Simulation summary

With HISS, we obtain for Rh2CoPtAl4 in No. 166 (under biaxial strain of +1% in the (0001) plane) a D(E) averaged from about 0.2 eV below to about 0.2 eV above EF of 0.137 states/eV per atom, a degree of spin polarisation around EF of 27.51 % and a maximum atom-resolved spin moment of 1.697 Bohr magnetons.
With rVV10, we obtain for FeRh4ZnSn2 in No. 123 (remark: not the ground state) a D(E) averaged from about 0.2 eV below to about 0.2 eV above EF of 0.590 states/eV per atom, a degree of spin polarisation around EF of -54.65 %, a Voigt–Reuss–Hill shear modulus of 57.19 GPa, a Hill-averaged Young's modulus of 154.0 GPa, a C11 of 229.0 GPa and a C12 of 120.6 GPa.
With SCAN+rVV10, we obtain for Mg4IrPtAl2 in No. 187 (under biaxial strain of +2% in the (0001) plane, other dimensions fixed) a D(E) averaged from about 0.2 eV below to about 0.2 eV above EF of 0.470 states/eV per atom and a mean in-plane stress (negative in compression) of 5.345 GPa.
With LDA (VWN), we obtain for V3Pd7 in No. 12 (spin-paired calculation) a D(E) averaged from about 0.4 eV below to about 0.4 eV above EF of 1.178 states/eV per atom.
Calculations on scandium disilicide in No. 63 (sheared by +1.5% between the [010] and [100] axes) with r²SCAN yield a calculated bandgap energy of 0.00 eV.
With r2SCAN+rVV10, we obtain for Mo2Re2S3Te5 in P3m1 a D(E) averaged from about 0.4 eV below to about 0.4 eV above EF of 0.340 states/eV per atom, a degree of spin polarisation around EF of 26.84 % and a maximum atom-resolved spin moment of 0.783 Bohr magnetons.
Calculations on GdNi2P2 in I4/mmm (-1.6% uniaxial strain along [100]) with EV93 yield a D(E) averaged from about 0.2 eV below to about 0.2 eV above EF of 0.324 states/eV per atom, a degree of spin polarisation around EF of 0.36 % and a maximum atom-resolved spin moment of 6.743 Bohr magnetons.
Calculations on CdHg2S2Se in No. 160 with GGA-PBEsol yield a frequency of the lowest Γ-point optical mode (negative values denote imaginary frequencies) of 23.35 cm-1.
With HSE06+D3(BJ), we obtain for Pt5PdS12 in No. 12 ([100] axis strained by +1.6%, remaining dimensions unchanged) an effective mass of electrons of 0.35 m_0.
With r²SCAN, we obtain for Ba7Y3O2 in No. 65 (remark: doubtful: it relaxed to a cell whose proportions differ from the given one's by over 8%) an atomic volume of 39.2 A^3/atom.
With r2SCAN+rVV10, we obtain for TiSiC2 in No. 25 a D(E) averaged from about 0.2 eV below to about 0.2 eV above EF of 0.343 states/eV per atom.
Calculations on Co3Ni in No. 187 (under biaxial strain of -0.5% in the (0001) plane) with GGA-PBEsol yield an a-axis length of 2.450 angstrom, a c lattice constant of 7.997 angstrom, a ρ of 9.407 g/cm^3, a mean distance to the closest neighbouring atom of 2.444 angstrom, a shortest Ni nearest-neighbour distance of 2.450 angstrom and a longest Ni–neighbour distance in the first coordination sphere of 2.456 angstrom.
Calculations on dizirconium silicide in No. 140 ([110] axis strained by +2.4%, remaining dimensions unchanged) with r²SCAN yield a D(E) averaged from about 0.2 eV below to about 0.2 eV above EF of 0.455 states/eV per atom, a total energy per atom referenced to zero strain of 7.934 meV/atom and a σ_uniaxial (tensile > 0) of 5.457 GPa.
Calculations on Tl2PdHg2Cl8 in C2/m with DFT-LDA (remark: doubtful: it includes the strain energy of another functional's geometry) yield a heat of formation of -0.87 eV per atom.
Calculations on La3BiSe2 in No. 164 (external pressure of 1 GPa) with r²SCAN yield a volume strain εV of -1.498 %.
With r2SCAN+SOC, we obtain for La2InO2 in No. 139 (under biaxial strain of +1.6% in the (001) plane) an atomic volume of 24.3 A^3/atom.
With r2SCAN0, we obtain for Hf3PtSe8 in No. 1 (Cm ordered phase) (remark: doubtful: it includes the strain energy of another functional's geometry) a relative energy vs. C2/m ordering of -0.192 meV/atom.
With rev-vdW-DF2, we obtain for MgSe2 in No. 164 a heat of formation of -0.48 eV per atom.
With GGA-PBEsol, we obtain for ordered In0.6Ga0.4P0.8As0.2 in No. 119 a reciprocal of the direction-averaged inverse hole effective mass of 0.115 m_0.
Calculations on TaAlGe in No. 107 with RPA@r2SCAN yield a heat of formation of -0.11 eV per atom.
With r²SCAN, we obtain for Ga4AlP5 in I-4m2 a reciprocal of the direction-averaged inverse hole effective mass of 0.255 m_0.
With GGA-PBEsol, we obtain for NpNi2Si2 in No. 139 (under biaxial strain of +2.25% in the (110) plane, other dimensions fixed) a mean distance to the closest neighbouring atom of 2.450 angstrom and a longest Si–neighbour distance in the first coordination sphere of 2.446 angstrom.
With DFT-LDA, we obtain for SnW2S8 in No. 164 a D(E) averaged from about 0.4 eV below to about 0.4 eV above EF of 0.544 states/eV per atom.
With HSE, we obtain for Sr2Sc2O5 in No. 123 (-3% uniaxial deformation along [100]) an effective mass of electrons of 0.74 m_0.